palladium vanadium oxide Pd₂VO₆ (space group No. 136) / r2SCAN shifted to the HSE06 gap / ordinary-ray index of refraction at a wavelength of 589 nm 3.68 / refractive index along the c axis at 589 nm 4.11
Cu₂ZrTeS₂ (space group No. 12) / r2SCAN shifted to the HSE06 gap / real part of the refractive index for E ∥ b at 589 nm 3.18 / refractive index at 589 nm for light polarized almost perpendicular to the bc plane 3.35 / refractive index at 4° from [001] at a wavelength of 589 nm 3.64
sodium lithium lead bromide NaLiPbBr₄ (space group No. 74) / r2SCAN shifted to the HSE06 gap + spin-orbit coupling / na(589 nm) 2.04 / real part of the refractive index for E ∥ b at 589 nm 2.05 / refractive index along the c axis at 589 nm 2.07
Rb2NaHfOF5 (space group I4mm) / r2SCAN shifted to the HSE06 gap / ordinary-ray index of refraction at a wavelength of 589 nm 1.51 / refractive index along the c axis at 589 nm 1.59
potassium actinium zirconium oxide K₂Ac₂Zr₃O₁₀ (space group No. 139) / r2SCAN shifted to the HSE06 gap / ordinary-ray index of refraction at a wavelength of 589 nm 1.95 / refractive index along the c axis at 589 nm 1.99
Ba₂FeSbS₅ (space group No. 62) / r2SCAN+rVV10 shifted to the HSE06 gap / na(589 nm) 2.72 / real part of the refractive index for E ∥ b at 589 nm 2.74 / refractive index along the c axis at 589 nm 2.75
C7H5ON (space group P-1) / r2SCAN+rVV10 shifted to the HSE06 gap / refractive index n at 37° from [100] (λ = 589 nm) 1.48 / index of refraction at 589 nm along a principal axis tilted 28° from b 1.89 / refractive index at 44° from [001] at a wavelength of 589 nm 2.13
mercury rhenium oxide Hg₂ReO₅ (space group No. 2) / r2SCAN+rVV10 shifted to the HSE06 gap / refractive index at 50° from [001] at a wavelength of 589 nm 2.15 / refractive index n at 33° from [100] (λ = 589 nm) 2.18 / RI at 589 nm (other vibration direction at 50° to the c-axis) 2.41
CaAu(SeO₃)₂ (space group No. 15) / r2SCAN shifted to the HSE06 gap / refractive index n at 22° from [100] (λ = 589 nm) 1.85 / refractive index at 24° from [001] at a wavelength of 589 nm 2.06 / real part of the refractive index for E ∥ b at 589 nm 2.51
CsAcGeS₄ (space group No. 11) / r2SCAN+rVV10 shifted to the HSE06 gap / refractive index at 39° from [001] at a wavelength of 589 nm 2.17 / real part of the refractive index for E ∥ b at 589 nm 2.21 / refractive index n at 20° from [100] (λ = 589 nm) 2.25
Cs₃KOBr₂ (space group No. 71) / r2SCAN+rVV10 shifted to the HSE06 gap / na(589 nm) 1.66 / real part of the refractive index for E ∥ b at 589 nm 1.69 / refractive index along the c axis at 589 nm 1.77
lithium manganese oxide Li₅MnO₄ (space group No. 2) / r2SCAN+U shifted to the HSE06 gap / refractive index n at 38° from [100] (λ = 589 nm) 1.73 / refractive index at 46° from [001] at a wavelength of 589 nm 1.90 / index of refraction at 589 nm along a principal axis tilted 35° from b 1.91
cesium sodium chromium bromide Cs₃NaCr₂Br₉ (space group No. 164) / r2SCAN+U+rVV10 shifted to the HSE06 gap / ordinary-ray index of refraction at a wavelength of 589 nm 2.10 / refractive index along the c axis at 589 nm 1.93
ordered NaMg₀.₅Zn₀.₅Sb (space group No. 72) / r2SCAN+rVV10 shifted to the HSE06 gap / na(589 nm) 3.83 / real part of the refractive index for E ∥ b at 589 nm 3.46 / refractive index along the c axis at 589 nm 4.00
Cs₂Pd(SO₄)₂ (space group No. 2) / r2SCAN shifted to the HSE06 gap / refractive index at 26° from [001] at a wavelength of 589 nm 1.56 / index of refraction at 589 nm along a principal axis tilted 26° from b 1.68 / refractive index n at 25° from [100] (λ = 589 nm) 1.72
BaBi(SeO₃)₂Cl (space group No. 36) / r2SCAN shifted to the HSE06 gap + spin-orbit coupling / na(589 nm) 2.13 / real part of the refractive index for E ∥ b at 589 nm 2.06 / refractive index along the c axis at 589 nm 2.05
LiBH₂ (space group No. 8) / r2SCAN shifted to the HSE06 gap / refractive index n at 11° from [100] (λ = 589 nm) 1.91 / refractive index at 19° from [001] at a wavelength of 589 nm 1.92 / real part of the refractive index for E ∥ b at 589 nm 1.94
TaOF₃ (space group No. 63) / r2SCAN+rVV10 shifted to the HSE06 gap / na(589 nm) 1.74 / real part of the refractive index for E ∥ b at 589 nm 1.76 / refractive index along the c axis at 589 nm 1.86
SbTeCl (space group No. 186) / r2SCAN shifted to the HSE06 gap + spin-orbit coupling / ordinary-ray index of refraction at a wavelength of 589 nm 4.30 / refractive index along the c axis at 589 nm 3.39
strontium iron molybdenum oxide Sr₃Fe₂MoO₉ (space group No. 12) / r2SCAN+U shifted to the HSE06 gap / real part of the refractive index for E ∥ b at 589 nm 2.42 / refractive index n for 589 nm light polarised almost normal to the a–b plane 2.44 / refractive index n at 3° from [100] (λ = 589 nm) 2.46
Rb2CeNpS4 (space group P2/m) / r2SCAN+rVV10 shifted to the HSE06 gap / n(589 nm, E ⊥ ab) 2.11 / index of refraction at 589 nm along a principal axis tilted 23° from b 2.41 / refractive index n at 23° from [100] (λ = 589 nm) 2.49
silver indium chloride AgInCl₅ (space group No. 15) / r2SCAN+rVV10 shifted to the HSE06 gap / refractive index along a* (λ = 589 nm) 2.08 / real part of the refractive index for E ∥ b at 589 nm 2.38 / refractive index along the c axis at 589 nm 2.87
AgAl(SO₄)₂ (space group No. 12) / r2SCAN shifted to the HSE06 gap / real part of the refractive index for E ∥ b at 589 nm 1.63 / refractive index n at 14° from [100] (λ = 589 nm) 1.64 / refractive index at 13° from [001] at a wavelength of 589 nm 1.66
MgAsS2Br (space group C2/m) / r2SCAN+rVV10 shifted to the HSE06 gap / refractive index at 37° from [001] at a wavelength of 589 nm 2.46 / real part of the refractive index for E ∥ b at 589 nm 3.15 / refractive index n at 37° from [100] (λ = 589 nm) 3.19
RbSe₂IO₈ (space group No. 12) / r2SCAN shifted to the HSE06 gap / refractive index at 27° from [001] at a wavelength of 589 nm 1.72 / real part of the refractive index for E ∥ b at 589 nm 2.03 / refractive index n at 55° from [100] (λ = 589 nm) 2.06
intermetallic Cs₂KInBi₂ (space group No. 72) / r2SCAN+rVV10 shifted to the HSE06 gap / na(589 nm) 3.33 / real part of the refractive index for E ∥ b at 589 nm 3.18 / refractive index along the c axis at 589 nm 3.81
CaVF4 (space group I41md) / r2SCAN+U shifted to the HSE06 gap / ordinary-ray index of refraction at a wavelength of 589 nm 1.48 / refractive index along the c axis at 589 nm 1.51
CrSiS3 (space group R-3) / r2SCAN+rVV10 shifted to the HSE06 gap / ordinary-ray index of refraction at a wavelength of 589 nm 3.12 / refractive index along the c axis at 589 nm 2.72
C₁₉H₁₃N₅O₂ (space group No. 9) / r2SCAN+rVV10 shifted to the HSE06 gap / refractive index along the c axis at 589 nm 1.70 / real part of the refractive index for E ∥ b at 589 nm 1.83 / refractive index along a* (λ = 589 nm) 1.94
Cs2SnSbH (space group P21/m) / r2SCAN+rVV10 shifted to the HSE06 gap / refractive index at 50° from [001] at a wavelength of 589 nm 2.60 / refractive index n at 40° from [100] (λ = 589 nm) 2.82 / real part of the refractive index for E ∥ b at 589 nm 3.98
Na₃TaSe₃S (space group No. 160) / r2SCAN+rVV10 shifted to the HSE06 gap / ordinary-ray index of refraction at a wavelength of 589 nm 1.86 / refractive index along the c axis at 589 nm 1.82
C₂H₆NiO₆ (space group No. 14) / r2SCAN+U+rVV10 shifted to the HSE06 gap / refractive index at 45° from [001] at a wavelength of 589 nm 1.57 / real part of the refractive index for E ∥ b at 589 nm 1.57 / refractive index n at 36° from [100] (λ = 589 nm) 1.65